Computed values

Calculations on monoclinic CsHP2MoO9 [#14] with mBEEF (remark: doubtful: it includes the strain energy of another functional's geometry) yield a formation enthalpy of -2.31 eV/atom.
With PBE0, we obtain for tetragonal Zr3SnPb2O9 [#123] (using the Pb2SnTi3O9 cell parameters) a calculated energy band gap of 3.66 eV.
With hybrid DFT (HSE06), we obtain for La2TiZnAs2O2 [P-4m2] (+1.5% uniaxial strain along [100]) a V/N of 19.3 A^3/atom.
With DFT (r2SCAN), we obtain for hexagonal BaCsAs [#189] (remark: without LO-TO splitting) a maximum zone-center phonon frequency (no LO-TO splitting) of 149 cm⁻¹.
With PET-OMAD-S (machine-learned potential), we obtain for Pt2CuZn [Cmmm] a lowest zone-center optical phonon frequency (negative if imaginary) of 30.22 cm⁻¹.
Calculations on tetragonal Sn3Mg [#123] with hybrid DFT (HSE06) yield a V/N of 25.6 A^3/atom.
With hybrid DFT (HSE06), we obtain for orthorhombic AlCa2NS2 [#36] a V/N of 21.3 A^3/atom.
With PBEsol+DMFT, we obtain for orthorhombic V2Ta [#65] (uniaxial ε_[100] = +1.6%, ε⊥ = 0) a largest screened d-shell local moment in the paramagnetic phase of 0.473 Bohr magnetons, a largest instantaneous d-electron local moment of 1.934 Bohr magnetons and a quasiparticle mass enhancement 1/Z of 1.323.
With r2SCAN+D3(BJ), we obtain for tetragonal Ru2V2Ti2ZrHf [#115] a net magnetic moment μ of 0.00 μB per atom.
Calculations on orthorhombic Ga2CuTi [#63] with hybrid DFT (HSE06) yield a DOS near EF (about ±0.2 eV) of 0.423 states/eV per atom.
Calculations on monoclinic Ni3Pt4IrSi4 [#6] with DFT (r2SCAN) yield a mean Ir-site bond distance (CN = 5) of 2.515 Å.
With DFT (PBEsol), we obtain for monoclinic Pb2P2O7 [#12] an extinction coefficient at 193 nm of 0.966.